{"compound": "Ni₃AuSn₂", "space_group": "#191", "method": "HISS", "electronic density of states near the Fermi level (within about 0.2 eV) [states/eV per atom]": 0.393}
{"compound": "Ir₂In₃", "space_group": "#164", "method": "optB88-vdW", "electronic density of states near the Fermi level (within about 0.2 eV) [states/eV per atom]": 0.622}
{"compound": "AuInSb", "space_group": "#156", "method": "MS2", "electronic density of states near the Fermi level (within about 0.2 eV) [states/eV per atom]": 0.480, "avg. Fermi velocity v_F [10⁵ m/s]": 10.61}
{"compound": "Hf₂S", "space_group": "#194", "method": "SCAN", "remark": "doubtful", "electronic density of states near the Fermi level (within about 0.2 eV) [states/eV per atom]": 0.436}
{"compound": "Ti₃Ir₂NiAl₃", "space_group": "#189", "system": "biaxially strained by +1.5% in the (0001) plane", "method": "HSE", "electronic density of states near the Fermi level (within about 0.2 eV) [states/eV per atom]": 0.123, "elastic strain energy [meV atom⁻¹]": 7.871, "average of the two in-plane principal stresses (tension taken as positive) [GPa]": 5.538}
{"compound": "W₃MoN₄", "space_group": "#156", "method": "HSE", "electronic density of states near the Fermi level (within about 0.2 eV) [states/eV per atom]": 0.509}
{"compound": "BaLuTe2", "space_group": "R-3m", "system": "on the lattice of BaLaTe2", "method": "r²SCAN", "electronic density of states near the Fermi level (within about 0.2 eV) [states/eV per atom]": 0.512, "avg. Fermi velocity v_F [10⁵ m/s]": 5.150, "direction-averaged Drude plasma frequency [eV]": 3.474, "ω_p (basal plane) [eV]": 3.591, "intraband plasma energy for polarisation parallel to the c axis [eV]": 3.228, "ρ × λ (directional average) [10⁻¹⁶ Ω m²]": 24.39}
{"compound": "Hf₄CO₃", "space_group": "#123", "system": "in the unit cell of Hf₄CN₃", "method": "r²SCAN", "electronic density of states near the Fermi level (within about 0.2 eV) [states/eV per atom]": 0.390}
{"compound": "LuAuGe", "space_group": "#186", "system": "+1% strain applied along the [1-100] axis", "method": "HSE", "electronic density of states near the Fermi level (within about 0.2 eV) [states/eV per atom]": 0.104}
{"compound": "CMo₂", "space_group": "#164", "system": "biaxially strained by -1.5% in the (10-10) plane", "method": "mBEEF", "electronic density of states near the Fermi level (within about 0.2 eV) [states/eV per atom]": 0.433, "avg. Fermi velocity v_F [10⁵ m/s]": 6.828, "elastic strain energy [meV atom⁻¹]": 10.39, "average of the two in-plane principal stresses (tension taken as positive) [GPa]": -9.197}
{"compound": "Cu₃AlS₄", "space_group": "#121", "system": "+1.5% strain applied along the [001] axis", "method": "HISS", "electronic density of states near the Fermi level (within about 0.2 eV) [states/eV per atom]": 0.542}
{"compound": "BaSrPdZn", "space_group": "R3m", "method": "mBEEF", "electronic density of states near the Fermi level (within about 0.2 eV) [states/eV per atom]": 0.653}